Simulation summary

LAK ΔSCF on r2SCAN geometries run on amorphous InGaZnO4 cooled from the melt at 3 K/ps, O atom (neighbours Ga at 1.80 Å (which has 4 O), Zn at 1.94 Å (4 O), Zn at 1.99 Å (5 O); 3.3 Å from the defect) at an O vacancy (charge 0; the missing O was bonded to 2 In, 1 Ga and 1 Zn; nearest metals Ga at 1.5 Å, Zn at 1.8 Å, In at 2.0 Å, In at 2.5 Å and Zn at 3.3 Å) (remark: not checked against measurements; a learned potential made the glass) finished: O 1s XPS binding energy shift vs. the mean over O atoms in the defect-free film = -0.25 eV
PBEsol ΔSCF on HSE06 geometries run on Si(001)–SiO2 interface model 3, O atom (bonded to 2 Si at 1.61 to 1.68 Å with an angle of 134°; 3.3 Å from the defect's centre; 0.8 Å into the amorphous SiO2 from the interface) at a Si dangling bond (backed by three Si) (charge -1; 0.6 Å into the Si from the interface) in a stack (remark: atoms' shifts narrowly missed their lab check; one small model of the interface) finished: defect-induced shift in the O 1s binding energy of the same atom = -0.49 eV, initial-state term of ΔEB(O 1s) relative to the same atom in the defect-free model = -0.49 eV, contribution of final-state screening to the oxygen 1s XPS shift compared with the same atom without the defect = 0.00 eV
HSE06 ΔSCF on r2SCAN geometries run on cubic diamond (carbon), O_C-As_C, charge +1, atom: O with 2 C at 1.42 Å and 1 As at 1.77 Å, part of the defect (remark: such values missed their lab check) finished: O 1s BE shift referenced to the O_i defect with charge 0 = 2.35 eV
PBEsol ΔSCF on HSE06 geometries run on a-Al2O3/a-InGaZnO4 stack, O atom (bonded to 3 Al at 1.81 to 1.88 Å; 0.6 Å into the amorphous Al2O3 from the interface) in a stack (remark: atoms' shifts narrowly missed their lab check; one small model of the interface; the band offset between the layers probably has the wrong sign) finished: O 1s binding energy shift relative to the average inside the amorphous InGaZnO4 = 0.23 eV, initial-state shift ΔEB of the O 1s level relative to its mean in the interior of the amorphous InGaZnO4 = -0.85 eV, final-state screening component of the O 1s XPS shift from the mean line in the bulk-like region of the amorphous InGaZnO4 = 1.08 eV